DFT results

## HfVSi (Fmmm)
DFT (r2SCAN) results
lattice parameter a: 5.178 angstrom
lattice parameter b: 5.179 angstrom
lattice parameter c: 14.18 angstrom
theoretical density: 8.993 g/cm3
avg. NN distance rNN: 2.607 angstrom
Si–neighbour distance averaged over the 9 closest atoms: 2.644 angstrom

## Y2Pt2In3 (C2/m), neutral In-on-Pt antisite, 28-atom cell, from the pure elements
hybrid DFT (HSE06) results
remark: doubtful: it includes the strain energy of another functional's geometry
defect formation energy: 2.06 eV

## Ag5Cu2 (R-3m), In dopant on an Ag site (site 1 of 3), 1 in 20
GAM results
remark: doubtful
energy of substitution: -0.26 eV

## Ga4SiO8 (C2/m), (110)-oriented surface, 8.5 Å film
DFT (r2SCAN) results
calculated minimum vertical band gap: 2.844 eV

## YRe4Si2 (P42/mnm), (001)-oriented surface, 10.3 Å film
PET-MAD-S 1.6 (machine-learned potential) results
surface energy γ: 3.03 J/m^2

## MnPdGa2 (P4/mmm), (110)-oriented surface, 3.9 Å film
hybrid DFT (HSE06) results
magnetic moment: 0.95 Bohr magnetons per atom

## Cd3Ga (Cmcm)
vdW-DF3-opt1 results
electronic density of states near the Fermi level (within about 0.4 eV): 0.350 states/eV per atom

## Zn2SiO4-V (Imma)
WC results
remark: doubtful: it includes the strain energy of another functional's geometry
formation energy from the elements: -2.05 eV atom⁻¹
observed: Zn2SiO4 (R-3): formation enthalpy = -1643.1 kJ/mol, or -2.4328 eV/atom (298 K)

## PdCr2Te4 (I41/amd), neutral Pd-on-Te antisite defect, 28-atom cell, from the pure elements
DFT-PBEsol results
defect formation energy: 2.59 eV

## Mg7CuO8 (P4/mmm)
LAK results
remark: doubtful: a missing or small moment may come from starting with too little spin, or none
electronic density of states near the Fermi level (within about 0.4 eV): 0.140 states/eV per atom

## InGa5P6 (P2), neutral In-on-Ga antisite defect (site 2 of 3), 24-atom cell
DFT (LDA) results
calculated largest eigenvalue gap in the neighborhood of the Fermi level: 1.337 eV
calculated HOMO-LUMO gap: 1.337 eV

## Ca3PdAl3Ge2 (P-62m), (10-10) surface, 18.0 Å film
PET-OMAD-S (machine-learned potential) results
surface energy γ: 1.02 J/m^2

## Sc4HfAl2 (R-3m), (0001)-oriented surface, 7.3 Å film
r2SCAN+SOC results
surface energy γ: 1.28 J/m^2

## Ti2CoNiGe2 (Pmc21)
DFT (r2SCAN) results
theoretical density: 7.281 g/cm3
avg. NN distance rNN: 2.433 angstrom
lattice parameter a: 3.730 angstrom
lattice parameter b: 7.039 angstrom
lattice parameter c: 6.229 angstrom
Ti–neighbour distance averaged over the 16 closest atoms: 2.922 angstrom

## Ca2IrRhGe4 (Amm2), Al dopant on a Ge site (next to 1 Ge, 2 Ir and 1 Rh), 1 in 16
SevenNet-l3i5 (machine-learned potential) results
energy of substitution: -0.34 eV

## La4SiAs2Se (P2/m), Bi substituting for Si, 1 in 4
SevenNet-l3i5 (machine-learned potential) results
energy of substitution: -0.99 eV

## CoCr2Se4 (C2/m), (110)-oriented surface, 10.2 Å film
r2SCAN+rVV10 results
electronic density of states near the Fermi level (within about 0.2 eV): 0.366 states/eV per atom
spin polarization near EF: 66.19 %
max. atomic spin moment ms: 3.120 μB

## Pt2SSe2Te (Pm), Sb dopant on a Te site (site 2 of 2), 1 in 4
HSE06+D3(BJ) results
electronic density of states near the Fermi level (within about 0.4 eV): 0.134 states/eV per atom

## YCoAl2 (Cmcm), (001)-oriented surface, 7.0 Å film
MACE-MPA-0 (machine-learned potential) results
surface energy γ: 1.56 J/m^2

## La2Fe2P2N (C2/m), (110)-oriented surface, 3.5 Å film
r2SCAN+rVV10 results
vacuum work function: 2.60 eV

## NbCrSi (P-62m), (10-10)-oriented surface, 5.7 Å film
DFT-PBEsol results
electronic density of states near the Fermi level (within about 0.2 eV): 0.856 states/eV per atom
spin polarization near EF: 1.90 %
max. atomic spin moment ms: 1.738 μB

## Hf2MoN3 (P-6m2), neutral N self-interstitial, 48-atom cell
hybrid DFT (HSE06) results
electronic density of states near the Fermi level (within about 0.4 eV): 0.262 states/eV per atom

## Hg4ZnSe2Te3 (Cm), neutral Hg vacancy (site 2 of 4), 30-atom cell
DFT (r2SCAN) results
calculated HOMO-LUMO gap: 0.000 eV

## CsPdCl3 (Ibam), (110)-oriented surface, 8.3 Å film
DFT (r2SCAN) results
conduction band minimum below the vacuum level: 4.30 eV